According to PET-OMat-S (machine-learned potential), Zn4FeLu (space group F-43m) has an aggregate compressional wave velocity VP of 4.208 km/s, a polycrystalline shear wave velocity of 2.367 km/s and a Debye temperature derived from elastic moduli of 314.6 K.